amorphous InGaZnO4 of low density (4.75 g/cm³), O atom (bonded to 1 In, 1 Ga and 1 Zn; 3.89 Å from the defect) at interstitial H (charge +1; as a hydroxyl; nearest metals Zn at 2.3 Å, Zn at 2.4 Å, In at 2.6 Å, Zn at 2.7 Å and Ga at 2.9 Å); HSE06 on r²SCAN geometries (remark: such values missed their lab check; a learned potential made the glass); ¹⁷O NMR quadrupolar coupling parameter C_Q: -5.54 MHz